DFT results

At the transition-state theory on rev-vdW-DF2//r²SCAN+rVV10 level, MoF6 adsorbed on a full inhibitor layer of bis(dimethylamino)dimethylsilane (bound by SiMe2(NMe2)2 → SiC4H12N* + C2H6N*; 1.3 per nm²) on clean W(110) (cell footprint 1.48 nm²) (remark: not checked against measurements; with estimated vibrations) shows an activation energy for molecular desorption from the Arrhenius equation at 400 °C of 2.07 eV, a lg(k_des/s⁻¹), molecular desorption, T = 250 °C of -3.4, a lg(k_des/s⁻¹), molecular desorption, T = 400 °C of 1.1 and a lg(k_des/s⁻¹), molecular desorption, T = 550 °C of 3.9.

At the transition-state theory on optB88-vdW//r²SCAN+rVV10 level, 1,3-diisopropylimidazol-2-ylidene adsorbed on OH-terminated amorphous Al₂O₃ (7.2 OH nm⁻²) (cell footprint 2.22 nm²) (remark: not checked against measurements; one patch of a glass that a learned potential made; the slab has a lower form) shows an activation energy for molecular desorption from the Arrhenius equation at 250 °C of 2.13 eV, a lg(k_des/s⁻¹), molecular desorption, T = 150 °C of -6.4, a lg(k_des/s⁻¹), molecular desorption, T = 250 °C of -1.5, a lg(k_des/s⁻¹), molecular desorption, T = 350 °C of 1.8 and a lg(k_des/s⁻¹), molecular desorption, T = 450 °C of 4.1.